Computed values

hexagonal ZrWS$_{4}$ (P$\bar{6}$m2), vanadium replacing Zr, 1 in every 4 substituted / PBE+D3(BJ) / a-axis lattice constant: 3.286 Å / cell parameter along the c axis: 12.01 Å / average distance from the dopant site to its 6 nearest neighbors: 2.375 Å / lattice volume change on a per-atom basis: -3.158 %
SnTiSe$_{4}$, two-dimensional crystal / DFT-PBEsol / a-axis lattice constant: 3.578 Å / lattice constant b: 6.523 Å / geometric thickness (center to center of the outermost atoms): 3.149 Å
HfMoN2 (P3m1) / DFT-r2SCAN / a-axis lattice constant: 2.980 Å / cell parameter along the c axis: 5.605 Å
delta-HfN, O$_{\mathrm{N}}$ defect, 1 in every 27 substituted / DFT-PBE / a-axis lattice constant: 4.535 Å / average distance from the dopant site to its 6 nearest neighbors: 2.345 Å / lattice volume change on a per-atom basis: 0.096 %
trigonal MnZnTe$_{2}$ (P$\bar{3}$m1) / DFT-PBE / a-axis lattice constant: 4.118 Å / cell parameter along the c axis: 6.621 Å / ρ: 6.413 g/cm^3 / mean nearest-neighbour distance: 2.893 Å / separation of the closest pair of atoms: 2.890 Å
Al2GaInP4 (Cm, No. 8), silicon on the aluminum site (site 2 of 4), 12.5% Si-doped / DFT-PBE / a-axis lattice constant: 14.65 Å / lattice constant b: 3.994 Å / cell parameter along the c axis: 13.62 Å / average distance from the dopant site to its 4 nearest neighbors: 2.321 Å / lattice volume change on a per-atom basis: -0.457 %
Li2SrGeS4 (I-42m), Sb substituting for Ge, under +0.8% of biaxial strain in the (001) plane, 1 in 4 / DFT (LDA) / a-axis lattice constant: 6.505 Å / cell parameter along the c axis: 7.622 Å / average distance from the dopant site to its 4 nearest neighbors: 2.454 Å / lattice volume change on a per-atom basis: 1.489 %
orthorhombic PbCaTi$_{2}$O$_{6}$ (Pmm2), F$_{\mathrm{O}}$ defect (site 2 of 4), F doping level: 8.33% / DFT-PBEsol (remark: doubtful: the cells may differ in a second way, such as a distortion that only some of them made, so their differences needn't come from the stated change) / a-axis lattice constant: 3.897 Å / lattice constant b: 7.814 Å / cell parameter along the c axis: 3.869 Å / average distance from the dopant site to its 2 nearest neighbors: 2.127 Å / lattice volume change on a per-atom basis: -6.693 %